Calculated properties

compound & case & method & remark & result \\
\hline
amorphous In-Zn-O with In:Zn = 1:2 & Zn atom (bonded to 4 O; 2.98 Å from the defect) at an O vacancy holding one H (charge -1; as H on metal; the missing O was bonded to 2 In and 2 Zn; nearest metals Zn at 1.9 Å, In at 1.9 Å, Zn at 2.4 Å, In at 2.6 Å and Zn at 3.0 Å) & LAK on r²SCAN geometries & such values missed their lab check; a learned potential made the glass; it may ionize in a larger cell; metals trap two of the electrons, and in HSE06 such forms are almost never as stable as charge +1 & quadrupole coupling C_Q of ⁶⁷Zn 18.4 MHz \\
otherwise hydrogen-terminated Si(110) surface & band of the Si-H stretch of SiH bonded to Ge and two Si (2 modes per cell) at the reacting site after the step Si2H6(g) → Si2H5* + H* (at two bonded surface atoms (bare Si and bare Ge)), 1.3 nm² surface cell & GGA-PBEsol & the product may have lower forms & mean length of the stretching bonds 1.509 Å \\
gallium phosphide GaP & Ag_Ga center, total spin moment of 1 μB in the -1 charge state and 0 μB in the -2 charge state & r2SCAN meta-GGA & such values missed their lab check & emission width at 0 K (electron capture at charge -1) 0.12 eV; emission width at 0 K (hole capture at charge -2) 0.11 eV \\
amorphous phase of In-Ga-Zn-O with 2:1:1 cation stoichiometry & O atom (bonded to 2 In, 1 Ga and 1 Zn at 1.95 to 2.30 Å) (the lower in coupling of 2 such), defect-free, melt-quenched sample 8 & r2SCAN meta-GGA & such values missed their lab check; a learned potential made the glass; the sign means little, as η is near 1 & quadrupole coupling C_Q of ¹⁷O -1.98 MHz; field-gradient asymmetry η 0.91 \\
an SnS-type monolayer of PbSnSSe (Sn and S above, Pb and Se below) & in a form with no polar shift, on its own relaxed lattice & r2SCAN meta-GGA & not checked against measurements & energy relative to the polar form 87.49 meV per 4-atom cell \\
cassiterite (O2Sn) & interstitial N diffusion, path: the lowest for long-range travel along one line, charge +1 & r2SCAN meta-GGA & a change of spin could lower the barrier; a rival form or path lies close; the supercell may bias an open shell's anisotropy; not checked against measurements & lowest principal value of the saddle's elastic dipole less the ground state's orientation average (positive if it expands the crystal) -8.2 eV; middle principal value of the saddle's elastic dipole less the ground state's orientation average (positive if it expands the crystal) -7.1 eV; highest principal value of the saddle's elastic dipole less the ground state's orientation average (positive if it expands the crystal) 1.1 eV \\
cubic diamond (C) & B_C–O_C complex, charge 0, spin 1/2, about Cs symmetry, nucleus: C with 4 C at 1.48 to 1.54 Å, 1.48 Å from the atom with the most spin, mean of 2 alike & r²SCAN on HSE06 geometries & in a test radical the isotropic part was over 25% off the all-electron value & isotropic ¹³C hyperfine coupling a -28.9 MHz; axial ¹³C hyperfine coupling b (A∥ = a + 2b) 1.08 MHz \\
α-cristobalite SiO2(101) slab with single (Q3) silanols at a coverage of 4.9 nm⁻² & C atom (in a molecule with no bond to the surface; bonded to 3 H and N; one of 10 alike) of intact adsorbed Ta(NMe2)5, coverage 0.61 × 10¹⁴ cm⁻² & PBEsol ΔSCF on r²SCAN+rVV10 geometries & its lab check passed, but had no case like this; at best metastable, as a reacted form is lower & core-level C 1s binding energy (from the vacuum level of the adsorbate-free surface, calibrated to one measured line) 290.48 eV \\
amorphous Ga-Zn-O with Ga:Zn = 1:5 & O atom (bonded to 1 Ga and 3 Zn; 3.49 Å from the defect) at an O vacancy holding one H (charge -1; as H on metal; the missing O was bonded to 1 Ga and 3 Zn; nearest metals Zn at 1.6 Å, Zn at 2.2 Å, Zn at 2.2 Å, Ga at 2.3 Å and Zn at 3.3 Å) & HSE06 on r²SCAN geometries & such values missed their lab check; a learned potential made the glass; it may ionize in a larger cell; metals trap two of the electrons, and in HSE06 such forms are almost never as stable as charge +1; the sign means little, as η is near 1 & quadrupole coupling C_Q of ¹⁷O 2.18 MHz \\
H2O adsorbed on Ir(211) precovered with 1.6 (Cp) per nm² & 1.82 nm² cell & rev-vdW-DF2 & - & net Bader charge on the adsorbate 0.05 e; work function change on adsorption -0.06 eV; highest harmonic wavenumber of the adsorbate 3531 cm-1 \\
reaction RhCl* → Rh* + Cl* on Si-terminated MnP-type RhSi(011) (axes b < a < c) precovered with 7.6 Cl per nm² & supercell area of 1.58 nm² & optB88-vdW//rev-vdW-DF2 & the same calculation in rev-vdW-DF2 missed its lab check on clean surfaces' barriers; the surface itself rearranges; the layer rearranges into a higher form than its reference, and a lower one may exist; the barrier may be too high, as the path starts above the reactants' lowest state; no saddle, and the path may rise further & energy of the proposed path's top above the adsorbed reactant 2.55 eV \\
gaseous Ir(iPr-amd)(CO)2 & name: dicarbonyl(N,N'-diisopropylacetamidinato)iridium & binary-encounter-Bethe (BEB) theory on G0W0 levels//ωB97X-D3(BJ) & not checked against measurements & total electron-impact ionization cross section at 8 eV 0.115 Å²; total electron-impact ionization cross section at 10 eV 1.14 Å²; total electron-impact ionization cross section at 12 eV 2.73 Å²; total electron-impact ionization cross section at 15 eV 6.39 Å²; total electron-impact ionization cross section at 20 eV 14.9 Å²; total electron-impact ionization cross section at 30 eV 27.4 Å² \\